{"formula": "tetragonal Ge2 Te2 Ti1 Zr1", "sg": "P4mm", "xc": "DFT (PBEsol)", "average volume per atom [Å³ per atom]": 19.9}
{"formula": "orthorhombic Ag1 Al1 Cu2", "sg": "Pmmn", "xc": "EAM (force field)", "average volume per atom [Å³ per atom]": 14.7}
{"formula": "tetragonal K1 Li1 S1", "sg": "P4/nmm", "xc": "PET-OMAD-S (machine-learned potential)", "average volume per atom [Å³ per atom]": 21.0}
{"formula": "orthorhombic La1 Mg1 Sn1", "sg": "Fmmm", "xc": "hybrid DFT (HSE06)", "average volume per atom [Å³ per atom]": 28.8}
{"formula": "orthorhombic Al1 Cu1 Pd2", "sg": "Pmmm", "xc": "PET-OMAD-S (machine-learned potential)", "remark": "doubtful: it relaxed to a cell whose proportions differ from the given one's by over 8%", "average volume per atom [Å³ per atom]": 13.4}
{"formula": "orthorhombic Ca2 Li3 Sc3", "sg": "Amm2", "xc": "DFT (r2SCAN)", "average volume per atom [Å³ per atom]": 26.4}
{"formula": "tetragonal Pd3 Ti1 Zn2", "sg": "P4/mmm", "xc": "DFT (PBEsol)", "average volume per atom [Å³ per atom]": 14.1}
{"formula": "tetragonal Br1 In1 O4 Sb2", "sg": "P4/mmm", "xc": "optB88-vdW", "average volume per atom [Å³ per atom]": 16.6}